| crystal | system | method | remark | result |
|---|---|---|---|---|
| gaseous Nb(NEt2)2 | name: bis(diethylamido)niobium | ωB97X-D3(BJ) | - | Hirshfeld atomic charge of Nb 0.31 e; Hirshfeld charge on each diethylamido ligand -0.16 e; Hirshfeld N<sub>α</sub> − N<sub>β</sub> for the Nb atom 2.72; Hirshfeld spin population on each diethylamido ligand 0.14 |
| gaseous NbCl4⁻ | triplet, anion of: niobium tetrachloride | ωB97X-D3(BJ) | - | Hirshfeld atomic charge of Nb 0.45 e; charge on each chlorine atom by Hirshfeld partitioning -0.36 e; Hirshfeld N<sub>α</sub> − N<sub>β</sub> for the Nb atom 1.62; Hirshfeld spin population ρ<sub>spin</sub> of each Cl 0.09 |
| gaseous Nb(NH2)2⁺ | triplet, cation of: diamidoniobium | ωB97X-D3(BJ) | - | Hirshfeld atomic charge of Nb 0.98 e; Hirshfeld charge per amido ligand 0.01 e; Hirshfeld N<sub>α</sub> − N<sub>β</sub> for the Nb atom 1.96; ρ<sub>spin</sub>(Hirshfeld) per NH₂ ligand 0.02 |
| gaseous NbO(OH)⁻ | quartet, anion of: hydroxooxoniobium | ωB97X-D3(BJ) | a ground state's spin is unsure | Hirshfeld atomic charge of Nb -0.05 e; Hirshfeld charge of the lone O atom attached to the central Nb atom -0.58 e; sum of Hirshfeld atomic charges over the OH ligand -0.37 e; Hirshfeld N<sub>α</sub> − N<sub>β</sub> for the Nb atom 2.95; net Hirshfeld spin population at the lone O ligand of the central Nb 0.00; Hirshfeld spin on the coordinated OH group 0.05 |
| gaseous Nb(NtBu)Cl3⁻ | doublet, anion of: (tert-butylimido)trichloroniobium | ωB97X-D3(BJ) | - | Hirshfeld atomic charge of Nb 0.54 e; Hirshfeld charge of the tert-butylimido group -0.40 e; least positive chlorine partial atomic charge (Hirshfeld) -0.39 e; Hirshfeld charge of the most positive chlorine atom -0.36 e; Hirshfeld N<sub>α</sub> − N<sub>β</sub> for the Nb atom 0.84; Hirshfeld spin population (N<sub>α</sub> − N<sub>β</sub>) of the tBuN moiety -0.02 |
| gaseous Nb(NMe2)3 | name: tris(dimethylamido)niobium | ωB97X-D3(BJ) | - | Hirshfeld atomic charge of Nb 0.55 e; lowest Hirshfeld charge on a single dimethylamido ligand -0.22 e; highest Hirshfeld charge on an NMe2 ligand -0.17 e; Hirshfeld N<sub>α</sub> − N<sub>β</sub> for the Nb atom 1.79; minimum Hirshfeld spin population on a single dimethylamido ligand 0.07; highest dimethylamido-group spin population (Hirshfeld) 0.10 |
| gaseous NbF4(NCO) | name: tetrafluoro(isocyanato)niobium | ωB97X-D3(BJ) | - | Hirshfeld atomic charge of Nb 1.14 e; least positive fluorine partial atomic charge (Hirshfeld) -0.26 e; Hirshfeld charge of the most positive fluorine atom -0.23 e; Hirshfeld charge on the isocyanato ligand -0.17 e |
| gaseous Nb(NtBu)F3⁺ | doublet, cation of: (tert-butylimido)trifluoroniobium | ωB97X-D3(BJ) | - | Hirshfeld atomic charge of Nb 1.22 e; Hirshfeld charge of the tert-butylimido group 0.32 e; least positive fluorine partial atomic charge (Hirshfeld) -0.19 e; Hirshfeld charge of the most positive fluorine atom -0.17 e; Hirshfeld N<sub>α</sub> − N<sub>β</sub> for the Nb atom 0.12; Hirshfeld spin population (N<sub>α</sub> − N<sub>β</sub>) of the tBuN moiety 0.84 |
| gaseous NbCl2⁺ | triplet, cation of: niobium dichloride | ωB97X-D3(BJ) | - | Hirshfeld atomic charge of Nb 1.01 e; charge on each chlorine atom by Hirshfeld partitioning -0.01 e; Hirshfeld N<sub>α</sub> − N<sub>β</sub> for the Nb atom 1.95; Hirshfeld spin population ρ<sub>spin</sub> of each Cl 0.02 |
| gaseous Nb(OMe)2 | name: dimethoxoniobium | ωB97X-D3(BJ) | - | Hirshfeld atomic charge of Nb 0.46 e; stockholder (Hirshfeld) charge per MeO ligand -0.23 e; Hirshfeld N<sub>α</sub> − N<sub>β</sub> for the Nb atom 2.95; Hirshfeld spin population on each methoxy ligand 0.02 |
| gaseous NbS2 | name: niobium disulfide | ωB97X-D3(BJ) | - | Hirshfeld atomic charge of Nb 0.64 e; charge on each sulfur atom by Hirshfeld partitioning -0.32 e; Hirshfeld N<sub>α</sub> − N<sub>β</sub> for the Nb atom 1.05; Hirshfeld spin population ρ<sub>spin</sub> of each S -0.03 |
| gaseous NbOBr | name: bromooxoniobium | ωB97X-D3(BJ) | - | Hirshfeld atomic charge of Nb 0.66 e; Hirshfeld atomic charge of O -0.40 e; Hirshfeld atomic charge of Br -0.26 e; Hirshfeld N<sub>α</sub> − N<sub>β</sub> for the Nb atom 1.97; Hirshfeld N<sub>α</sub> − N<sub>β</sub> for the O atom -0.03; Hirshfeld N<sub>α</sub> − N<sub>β</sub> for the Br atom 0.06 |
| gaseous NbBr2 | name: niobium dibromide | ωB97X-D3(BJ) | - | Hirshfeld atomic charge of Nb 0.43 e; charge on each bromine atom by Hirshfeld partitioning -0.21 e; Hirshfeld N<sub>α</sub> − N<sub>β</sub> for the Nb atom 2.94; Hirshfeld spin population ρ<sub>spin</sub> of each Br 0.03 |
| gaseous Nb(NH2)⁺ | quartet, cation of: amidoniobium | ωB97X-D3(BJ) | - | Hirshfeld atomic charge of Nb 1.03 e; total Hirshfeld charge of the coordinated NH2 group -0.03 e; Hirshfeld N<sub>α</sub> − N<sub>β</sub> for the Nb atom 2.98; net spin population on the amido moiety in the Hirshfeld scheme 0.02 |